{"compound": "Sc4Se3Te3", "space_group": "C2", "system": "+2.4% shear strain between [010] and [001]", "method": "DFT (PBEsol)", "ΔE vs. the undeformed cell [meV per atom]": 1.211, "τ_shear [GPa]": 0.641}
{"compound": "ZnO", "space_group": "P4/mmm", "system": "+1.2% biaxial strain in the (001) plane", "method": "rVV10", "ΔE vs. the undeformed cell [meV per atom]": 5.972, "mean in-plane normal stress in the tension-positive convention [GPa]": 5.379}
{"compound": "BaZrSb6", "space_group": "C2/m", "system": "+2.4% biaxial strain in the (001) plane, other dimensions held", "method": "DFT (PBE)", "ΔE vs. the undeformed cell [meV per atom]": 7.391, "mean in-plane normal stress in the tension-positive convention [GPa]": 1.467}
{"compound": "InGa3Al2N6", "space_group": "#156", "system": "biaxially strained by -2.25% in the (0001) plane, cell otherwise fixed", "method": "PET-OMAD-S+D3(BJ) (machine-learned potential)", "ΔE vs. the undeformed cell [meV per atom]": 16.88, "mean in-plane normal stress in the tension-positive convention [GPa]": -10.95}
{"compound": "ordered Mg0.25Zn0.75Te", "space_group": "#121", "system": "[110] axis strained by +1.6%, remaining dimensions unchanged", "method": "DFT (PBEsol)", "ΔE vs. the undeformed cell [meV per atom]": 1.612, "uniaxial stress (tension positive) [GPa]": 1.188}
{"compound": "Hg3SeTe2", "space_group": "#156", "system": "uniaxial strain ∥ [0001]: -1.2%", "method": "Stillinger-Weber (force field)", "ΔE vs. the undeformed cell [meV per atom]": 0.715, "uniaxial stress (tension positive) [GPa]": -0.613}
{"compound": "chalcopyrite ZnSnSb2", "system": "+1.2% biaxial strain parallel to (001)", "method": "DFT (PBEsol)", "ΔE vs. the undeformed cell [meV per atom]": 1.709, "mean in-plane normal stress in the tension-positive convention [GPa]": 0.774}
{"compound": "CdZn2SeTe2", "space_group": "#8", "system": "-2.4% biaxial strain parallel to (010)", "method": "PET-OMat-S (machine-learned potential)", "ΔE vs. the undeformed cell [meV per atom]": 8.903, "mean in-plane normal stress in the tension-positive convention [GPa]": -2.039}
{"compound": "cubic perovskite SrNbO3", "space_group": "#221", "system": "biaxially strained by -2.25% in the (110) plane, cell otherwise fixed", "method": "SevenNet-l3i5 (machine-learned potential)", "ΔE vs. the undeformed cell [meV per atom]": 17.56, "mean in-plane normal stress in the tension-positive convention [GPa]": -9.668}
{"compound": "Sn2GeSe6", "space_group": "#162", "system": "-1.2% biaxial strain parallel to (0001)", "method": "r2SCAN+D3(BJ)", "ΔE vs. the undeformed cell [meV per atom]": 3.386, "mean in-plane normal stress in the tension-positive convention [GPa]": -1.809}
{"compound": "rhombohedral Sb", "space_group": "#166", "system": "uniaxial strain ∥ [11-20]: +0.5%", "method": "DFT (PBE)", "ΔE vs. the undeformed cell [meV per atom]": 0.156, "uniaxial stress (tension positive) [GPa]": 0.305}
{"compound": "ordered Mg0.25Zn0.75S0.25Se0.75", "space_group": "#6", "system": "-1% biaxial strain parallel to (001)", "method": "MACE-MPA-0 (machine-learned potential)", "ΔE vs. the undeformed cell [meV per atom]": 0.980, "mean in-plane normal stress in the tension-positive convention [GPa]": -0.668}
{"compound": "ordered Sr0.5Ba0.5ZrO3", "space_group": "#123", "system": "+6.75% [001]/[100] shear strain", "method": "rigid-ion Morse (force field)", "ΔE vs. the undeformed cell [meV per atom]": 15.79, "τ_shear [GPa]": 5.178}
{"compound": "ordered Sn0.25Ge0.25Si0.5O2", "space_group": "#1", "system": "+1% biaxial strain parallel to (001)", "method": "DFT (PBE)", "ΔE vs. the undeformed cell [meV per atom]": -0.009, "mean in-plane normal stress in the tension-positive convention [GPa]": 0.303}
{"compound": "Na2TiO3", "space_group": "#15", "system": "uniaxial strain ∥ [001]: -0.5%", "method": "DFT (PBEsol)", "ΔE vs. the undeformed cell [meV per atom]": 0.148, "uniaxial stress (tension positive) [GPa]": -0.858}
{"compound": "TiTaW", "space_group": "Imma", "system": "-2.4% uniaxial strain along [001]", "method": "SevenNet-l3i5 (machine-learned potential)", "ΔE vs. the undeformed cell [meV per atom]": 4.173, "uniaxial stress (tension positive) [GPa]": -3.296}